Computed values

At the r²SCAN level, the (001) face of Cu₂O₃ [Fdd2] (remark: may be polar) shows an E_surf of 0.92 J m⁻². At the r²SCAN level, the (001) face of Ni₃PdSi₄ [P2₁/m] (non-spin-polarized) shows an E_surf of 1.68 J m⁻². At the r²SCAN+rVV10 level, the (110) face of H₆Ra₂Ru [Fm-3m] shows an E_surf of 0.71 J m⁻². According to r²SCAN, the (001) surface of Mg3Pt5B [Pmc21] has an E_surf of 1.57 J m⁻². According to r²SCAN, the (001) face of N₅Nb₄ [I4/m] has an E_surf of 1.34 J m⁻². According to r²SCAN, the (100) surface of EuB2O4 [Pccn] has an E_surf of 0.64 J m⁻². At the r²SCAN level, the (001) face of AlAuPt₂ [Pmma] shows an E_surf of 1.02 J m⁻². According to r²SCAN+rVV10, the (0001) face of In₃Sc₂Se₆Y [P6₃/mcm] has an E_surf of 0.24 J m⁻². At the r²SCAN+rVV10 level, the (11-20) face of Pt₃Te₈ [R-3] shows an E_surf of 0.49 J m⁻². At the r²SCAN+rVV10 level, the (311) face of Ba₂O₇Pa₂ [Fd-3m] (remark: may be polar) shows an E_surf of 1.47 J m⁻². According to r²SCAN, the (001) surface of Zn7Ge(SH)12F4 [C2] (remark: perhaps lowered by a distortion) has an E_surf of 0.19 J m⁻². At the r²SCAN level, the (101) face of CaGe₃Pr [Cmcm] shows an E_surf of 0.63 J m⁻². At the r²SCAN level, the (031) surface of Co2MnN3 [Imm2] shows an E_surf of 1.40 J m⁻². At the r²SCAN+rVV10 level, the (0001) face of S₂₈Ti₉ [P321] shows an E_surf of 0.30 J m⁻². According to r²SCAN+rVV10, the (001) surface of RhBi3 [Pnma] has an E_surf of 0.39 J m⁻². At the r²SCAN level, the (211) face of Al₃GeNi₄ [Im-3m] (non-spin-polarized) shows an E_surf of 1.65 J m⁻². According to r²SCAN, the (110) surface of ScTa4C4 [I4/m] has an E_surf of 2.50 J m⁻². According to r²SCAN+rVV10, the (001) face of AsO₁₀V₃ [P-4m2] has an E_surf of 0.20 J m⁻². At the r²SCAN level, the (110) face of AlCr₂ [I4/mmm] shows an E_surf of 2.03 J m⁻². At the r²SCAN level, the (20-3) face of HfNb₈WC₈H₂ [Cm] shows an E_surf of 2.07 J m⁻². At the r²SCAN+rVV10 level, the (2-1-13) face of BiCa₄O₆ [R3] (remark: may be polar) shows an E_surf of 0.76 J m⁻². According to r²SCAN, the (110) face of SbTi₃ [Cmme] has an E_surf of 1.34 J m⁻². At the r²SCAN+rVV10 level, the (100) face of Ag₈Li₂Mg₅Pb₅S₂₀ [I-4] shows an E_surf of 0.55 J m⁻². At the r²SCAN level, the (100) face of Ga₂OTi₆ [Fm-3m] (remark: may be polar) shows an E_surf of 1.94 J m⁻². At the r²SCAN level, the (20-23) surface of ErPt2Ga [P63/mmc] shows an E_surf of 1.49 J m⁻². According to r²SCAN, the (001) face of O₃Sc₂ [Pbcn] has an E_surf of 1.56 J m⁻². According to r²SCAN+rVV10, the (011) face of B₂BaO₄ [P2₁/c] has an E_surf of 0.73 J m⁻². At the r²SCAN level, the (10-13) face of NPW [P6₃mc] (remark: may be polar) shows an E_surf of 2.27 J m⁻². According to r²SCAN+rVV10, the (01-11) face of Ca₃F₁₆Th₃ [P321] has an E_surf of 0.76 J m⁻². According to r²SCAN, the (100) face of Mg₁₁S₁₆VZn₄ [I4/mmm] has an E_surf of 0.42 J m⁻². At the r²SCAN level, the (10-13) face of ordered In₀.₅Ga₀.₅Te [P6₃mc] (remark: may be polar) shows an E_surf of 0.43 J m⁻². At the r²SCAN+rVV10 level, the (11-21) surface of CoTe3 [P-31m] (no spin) shows an E_surf of 0.62 J m⁻².